Calculations on LaB6 (space group Pm-3m) (-1.5% biaxial strain in the (001) plane) with vdW-DF-cx yield a density of states within about 0.2 eV of the Fermi energy of 0.123 states/eV per atom. Calculations on Ta2Nb3N5 (space group P-6m2) with optB86b-vdW (remark: doubtful) yield a density of states within about 0.2 eV of the Fermi energy of 0.075 states/eV per atom.